Compound	Symmetry	Method	Remark	Result
CaAl2Te4	Cccm, no. 66	GGA-PBEsol	-	average ε∞ 8.671; mean long-wavelength refractive index 2.945
Hg2InAlI4	P1, no. 1	r²SCAN	doubtful: differences from other cells or methods may come from unequal k-meshes, smearings or other settings	average ε∞ 5.177